Computed values

| Crystal | Theory | Remark | Result |
|---|---|---|---|
| reaction Ru(C2H5)Cp(CO)2* → Ru(C2H5)Cp(CO)* + CO* on Ru(10-15) | harmonic transition-state theory on r2SCAN+rVV10//rev-vdW-DF2 | the same calculation in rev-vdW-DF2 missed its lab check on barriers | 200 °C forward rate constant, log10(k/s⁻¹) 9.4; 300 °C forward rate constant, log10(k/s⁻¹) 10.0; 400 °C forward rate constant, log10(k/s⁻¹) 10.4; 300 °C reverse rate constant per site at unit coverages, log10(k/s⁻¹) -7.7; log10 of the reaction probability per incident gas molecule at 300 °C 0.0 |
| bond scission of adsorbed SiHCl that gives SiCl* and H* on molybdenum (110) | harmonic transition-state theory on r2SCAN+rVV10//rev-vdW-DF2 | the same calculation in rev-vdW-DF2 missed its lab check on barriers | 200 °C forward rate constant, log10(k/s⁻¹) 11.6; 300 °C forward rate constant, log10(k/s⁻¹) 11.8; 400 °C forward rate constant, log10(k/s⁻¹) 12.0; 300 °C reverse rate constant per site at unit coverages, log10(k/s⁻¹) 7.6 |